First-principles data

formula, case, functional, remark, IR band intensity per simulation cell (electric field along the surface normal) [km/mol]
clean Ru(0001) surface, "band of the W-F stretch of F bonded to Ru and W (mixed with the skeletal bend at W bonded to five F and three Ru; the lower in wavenumber of 2 such; one mode per cell) at the reacting site before the step WF5* → WF4* + F* (earlier: WF6 dissociates at its bond to F), 1.0 nm² cell", r²SCAN+rVV10, not checked against measurements, 0.1